Calculated properties

| formula | space group | system | method | remark | result |
|---|---|---|---|---|---|
| Si2N2O | Cmc21, #36 | under biaxial strain of -3% in the (001) plane, other dimensions fixed | PBEsol | without LO-TO splitting | maximum zone-center phonon frequency (no LO-TO splitting) 1076 cm⁻¹ |
| CdZn5O6 | Cm, #8 | - | PBE0@PBE | - | theoretical band-gap energy 2.74 eV |
| InAlO3 | R32 | +1.6% biaxial strain in the (11-20) plane | PBEsol | doubtful | harmonic average of the effective mass of holes over crystal directions 1.637 m₀ |
| ScNbO4 | P-4m2 | at 12 GPa | PET-OMat-S (machine-learned potential) | - | atomic volume 10.3 A^3/atom |